First-principles data

DD-PBE0 on HSE06 geometries run on hexagonal La2O3 in P-3m1, antimony substituting for lanthanum (Sb_{La}), charge -1, spin 1/2, about Cs symmetry, nucleus: La with 7 O at 2.34 to 2.77 Å, 4.03 Å from the atom with the most spin, mean of 2 alike (remark: this charge is never the stable one; the isotropic part lacks core polarization) finished: A_iso(¹³⁹La) = 21.8 MHz, anisotropic HF constant b of ¹³⁹La (defined by A∥ = a + 2b) = 3.02 MHz